## Cs2PdI2Cl4 in I4/mmm, (100) surface, 8.0 Å film
HISS results
calculated energy gap: 3.20 eV

## monoclinic Mg2IrZn2 (001) surface in C2/c, 13.2 Å slab
hybrid DFT (HSE06) results
calculated energy gap: 0.00 eV

## orthorhombic K2Sr2STe2 in Immm
hybrid DFT (HSE06) results
calculated energy gap: 2.65 eV

## monoclinic Cd3SeTe2 (010) surface in Cc, 6.7 Å slab
HISS results
calculated energy gap: 2.48 eV

## VSnS4 in P2/c, sheet, 2 layers
HISS results
calculated energy gap: 1.57 eV

## tetragonal RhPt4Al5 in P4/m
PBEsol+DMFT results
calculated energy gap: 0.00 eV

## Mn2Rh3Sb in P-3m1
hybrid DFT (HSE06) results
calculated energy gap: 0.00 eV

## Pd2InSb in P21/c, (001) surface, 15.4 Å film
hybrid DFT (HSE06) results
calculated energy gap: 0.00 eV